Computed values

compound  symmetry  functional  E$_{f}$ [eV/atom]
LaY$_{2}$Rh$_{3}$  P$\bar{3}$m1  r²SCAN  -0.8
Dy$_{5}$S$_{7}$  C2/m  r²SCAN  -2.4
TaCo3B2  Imma  r²SCAN  -0.4
Hf5NbZn4  P4/mmm  r²SCAN  -0.2
RbAuI2Br  C2/m  r²SCAN+rVV10  -0.8
C$_{15}$H$_{11}$ClN$_{4}$  P$\bar{1}$  r²SCAN+rVV10  0.0
LiAcCl$_{4}$  I4$_{1}$/a  r²SCAN+rVV10  -2.7
RbCO  I4/mmm  r²SCAN  -0.9
ScAgZnGa  F$\bar{4}$3m  r²SCAN  -0.3
Na2RuCl6  P21/c  r²SCAN  -1.4
Ru2ZrGa  P4/mmm  r²SCAN  -0.6
KTlTeSe4  Cm  r²SCAN+rVV10  -0.5
Ba$_{8}$Ni$_{2}$Au  C2/m  r²SCAN  -0.1
TiCo$_{6}$Ga$_{5}$  Cmmm  r²SCAN  -0.3
Ca$_{2}$RhIr$_{3}$Sb$_{4}$  P$\bar{4}$m2  r²SCAN  -0.6
Au3Ge  Pmmn  r²SCAN  0.1
Y5Ru19P12  P-62m  r²SCAN  -0.9
Pt$_{9}$In$_{2}$Sn  P4/mmm  r²SCAN  -0.4
Fe$_{3}$PdAs$_{8}$  P2/m  r²SCAN  -0.2
Sc$_{2}$CoGe$_{3}$  Cm  r²SCAN  -0.6
Rb2Ni3PdF12  R-3m  r²SCAN+U  -2.3
UTcS$_{3}$  Pnma  r²SCAN  -1.3
CaSn$_{5}$Br$_{12}$  C2/m  r²SCAN+rVV10  -1.0
Sc$_{3}$MoC$_{4}$  Immm  r²SCAN  -0.5